DFT results

Within DD-r²SCANH with spin-orbit coupling, BaSO₄ (I4₁/amd) is found to have a DD-r2SCANH minimum direct gap minus fundamental gap of 0.00 eV. Within DD-r²SCANH with spin-orbit coupling, Ba2HfS4 (I4/mmm) is found to have a DD-r2SCANH minimum direct gap minus fundamental gap of 0.07 eV. La2TiS5 (Pba2) was studied in DD-r²SCANH with spin-orbit coupling, where its DD-r2SCANH minimum direct gap minus fundamental gap equals 0.00 eV. Within DD-r²SCANH with spin-orbit coupling, Na₄Cu₆O₅ (P6̄2c) is found to have a DD-r2SCANH minimum direct gap minus fundamental gap of 0.09 eV. Within DD-r²SCANH with spin-orbit coupling, Al₃SbSe₄ (C2/m) is found to have a DD-r2SCANH minimum direct gap minus fundamental gap of 0.59 eV. YPaO4 (I41/amd) was studied in DD-r²SCANH with spin-orbit coupling, where its DD-r2SCANH minimum direct gap minus fundamental gap equals 0.20 eV. Within DD-r²SCANH with spin-orbit coupling, Si₃O₄BrCl₃ (C2) is found to have a DD-r2SCANH minimum direct gap minus fundamental gap of 0.00 eV. ordered ScSeI₀.₅Br₀.₅ (Pmm2) was studied in DD-r²SCANH with spin-orbit coupling, where its DD-r2SCANH minimum direct gap minus fundamental gap equals 0.08 eV.